Crystal, Symmetry, Functional, Density of states N(E) averaged over approximately E_F ± 0.4 eV [states/eV per atom]
Ni2Cu7Sn3, "Imm2, orthorhombic", r²SCAN+rVV10, 0.341